DFT results

According to r²SCAN+D3(BJ), CuAgSbO3 in Pc (at 5 GPa) (remark: doubtful) has a hole mass (harmonic mean over directions) of 2.497 m_e. According to DFT (LDA), C₈H₁₀N₂ in P2₁/c has a hole mass (harmonic mean over directions) of 1.633 m_e. According to r²SCAN+D3(BJ)-ATM, C₂₀H₁₄N₂ in P1̄ (P = 2 GPa) has a hole mass (harmonic mean over directions) of 2.592 m_e. At the rev-vdW-DF2 level, HfZrPdS₆ in P1 (-2% (010) biaxial strain) (remark: doubtful) shows a hole mass (harmonic mean over directions) of 1.039 m_e.